Computed values

We ran r2SCAN+rVV10 on the reaction [C3H3N2]H* + Hf(NMe2)4 → [C3H3N2]Hf(NMe2)3* + HNMe2 (Hf(NMe2)4 = tetrakis(dimethylamido)hafnium) at a full inhibitor layer of imidazole (bound by imidazole + OH* → C3H3N2* + H2O; 3.3 per nm²), less one molecule per cell, on a-HfO2 (6.7 OH/nm²) (1.19 nm² cell) (remark: not checked against measurements; one patch of a glass that a learned potential made; other bonds change too) and found that its final-state energy with products adsorbed, relative to reactants at infinite separation is -2.23 eV and its reaction energy to the fully separated products, referenced to the separated reactants is -1.84 eV.